[DFT (r2SCAN)] Mo Σ13(510) GB + O_Mo (open site): GB segregation energy E_seg per defect = -0.81 eV, excess volume per unit area = 1.26 Å
[LDA (VASP, on a learned potential's structure, grain ang: 13, mesh ang: 16, relaxed ang: 9)] Mo Σ13(320) GB with the atoms at its large-volume site and its small-volume site removed: GB segregation energy E_seg per defect = -1.67 eV, grain boundary energy per unit area = 2.935 J/m^2
[DFT (r2SCAN)] Σ13(510) Mo grain boundary with C substituted at the tight site: GB segregation energy E_seg per defect = -1.45 eV, grain boundary energy per unit area = 1.03 J/m^2, excess volume per unit area = 0.489 Å
[PET-MAD (a learned potential)] (10-13) grain boundary in Ru with a vacancy at the expanded site: GB segregation energy E_seg per defect = 0.342 eV, grain boundary energy per unit area = 2.49 J/m^2, excess volume per unit area = 0.670 Å
[HSE06 (our DFT code, on a learned potential's structure, coarse mesh)] (11-22) grain boundary of Ru interstitially co-doped with C at site 1 and O at site 3: GB segregation energy E_seg per defect = -0.76 eV, grain boundary energy per unit area = -0.19 J/m^2
[r2SCAN (VASP, on a learned potential's structure, coarse mesh)] a Σ9(221) grain boundary in Cu with C in hole 3: GB segregation energy E_seg per defect = -0.32 eV
[DFT (r2SCAN)] oxygen-decorated Σ11(113) boundary in copper (interstitial site no. 1, supercell of 2 base cells): GB segregation energy E_seg per defect = -0.66 eV, grain boundary energy per unit area = -0.14 J/m^2, excess volume per unit area = 0.426 Å
[DFT (r2SCAN)] Ru (10-11) GB with interstitial C (site 3, 2× supercell): GB segregation energy E_seg per defect = -0.37 eV, grain boundary energy per unit area = 0.35 J/m^2, excess volume per unit area = 0.291 Å, specific resistance = 0.481 fΩ m²